We ran r2SCAN meta-GGA on Ti6Al2P in P-62m and found that its lattice parameter along the a axis is 7.130 Å and its lattice parameter c is 3.310 Å. We ran r2SCAN meta-GGA on a F_{C} center in vanadium gallium carbide V2GaC in No. 194 (substituted fraction x = 1/8) and found that its lattice parameter along the a axis is 2.891 Å, its lattice parameter c is 13.10 Å, its average bond length at the dopant site (6 nearest neighbors) is 2.220 Å and its lattice volume change on a per-atom basis is 0.618 %. When α-W is calculated with DFT (PBEsol), the lattice parameter along the a axis is 3.155 Å. When it is measured, a = 3.17 Å (bcc, 298 K). When Pb2Ti3O8 in P-1 is calculated with HSE06 hybrid DFT, the lattice parameter along the a axis is 5.130 Å, the length of lattice vector b is 5.976 Å and the lattice parameter c is 7.057 Å. We ran HSE06 hybrid DFT on a W_{Fe} center (site 1 of 2) in orthorhombic FeSi2 (W doping level: 12.5%) and found that its lattice parameter along the a axis is 9.797 Å, its length of lattice vector b is 7.773 Å, its lattice parameter c is 7.862 Å, its average bond length at the dopant site (8 nearest neighbors) is 2.480 Å and its lattice volume change on a per-atom basis is 3.539 %. When MgYAl4 in P-3m1 is calculated with r2SCAN meta-GGA, the lattice parameter along the a axis is 5.513 Å, the lattice parameter c is 8.764 Å, the calculated density is 3.184 g/cm^3, the average distance from each atom to its closest neighbor is 2.844 Å and the closest atom–atom distance is 2.685 Å. As measured, MgYAl4 (MgZn2 type, P63/mmc) has a density of 3.48 g/cm³ (X-ray density, X-ray diffraction). We ran r2SCAN meta-GGA on a Hg_{Sb} center in ScTl2SbTe4 in No. 10 (substituted fraction x = 1/4) and found that its lattice parameter along the a axis is 7.644 Å, its length of lattice vector b is 4.336 Å, its lattice parameter c is 8.283 Å, its average bond length at the dopant site (6 nearest neighbors) is 3.072 Å and its lattice volume change on a per-atom basis is -1.438 %. When a Ni_{Pd} center (site 3 of 5) in MnPd14Au intermetallic in No. 123 (substituted fraction x = 1/28) is calculated with DFT (PBEsol), the lattice parameter along the a axis is 5.483 Å, the lattice parameter c is 7.747 Å, the average bond length at the dopant site (12 nearest neighbors) is 2.710 Å and the lattice volume change on a per-atom basis is -0.716 %.